## interstitial H near the interface of SiO2 on 4H-SiC(1-100), 5.6 Å into the 4H-SiC from interface 2, bonded to 1 C at charge +1, bonded to 4 Si at charge -1
TASK results
remark: one site in one model; the same calculation in HSE06 missed its lab check
position of the +1/-1 charge transition level relative to the valence-band maximum of 4H-SiC: 1.44 eV